First-principles data

When Fe3Co5 (I4/mmm) is calculated with AM05 (remark: doubtful: it includes the strain energy of another functional's geometry), the mixing energy relative to Fe and Co in the Fm-3m structure is 12.95 meV atom⁻¹. When FeCo3 (Pm-3m) is calculated with DFT-HSE06 (remark: doubtful: it includes the strain energy of another functional's geometry), the mixing energy relative to Fe and Co in the Fm-3m structure is -499.4 meV atom⁻¹.